DFT results

Within r2SCAN, an extra Ir atom in amorphous sp²-bonded BN (charge +2, mean over cells' lowest sites) (remark: the glass is a bond-switching model; an electronic state is unsure) is found to have a Bader effective charge of Ir, positive for electron loss of 0.64 e and a net spin moment of 1 Bohr magnetons. Within r2SCAN on r2SCAN+rVV10 geometries, a surface Ir atom (bonded to 9 Ir, and to N of the adsorbate; 0.1 Å above the adsorbate-free surface's top heavy atom) beside reacted SiH2(NEt2)2 (split into C8H20N2Si (on Ir) and 2 × H (on Ir)) on clean Ir(111) surface (coverage 0.63 per nm²) (remark: other products may be lower) is found to have an initial-state Bader charge of Ir (no core hole) of 0.08 e and a final-state Bader charge of Ir, including the core-hole charge of -0.07 e. an Ir atom dissolved interstitially in amorphous La$_2$Hf$_2$O$_7$ (charge 0, mean over cells) was studied in r2SCAN (remark: a learned potential made the glass), where its Bader charge of Ir in the initial-state minimum before the hop equals -0.08 e, its net spin moment at the initial site of the migration path equals 1 Bohr magnetons, its first-neighbor distance of Ir at the starting point of the migration path equals 1.98 Å and its E$_{strain}$(IS) of the amorphous host, migration equals 1.06 eV. Vacancy-mediated migration of Ir in Ru1 Si1 in No. 221 (on Ru's site, paired with a vacancy of Ru) was studied in r2SCAN, where its Bader charge of Ir in the lowest-energy configuration equals -1.58 e, its m_Ir, lowest-energy state equals 0 Bohr magnetons, its ground-state relaxation volume equals -4.2 Å^3, its shortest Ir-Si distance in the lowest-energy state equals 2.50 Å and its shortest Ir-Ru distance in the lowest-energy state equals 2.90 Å.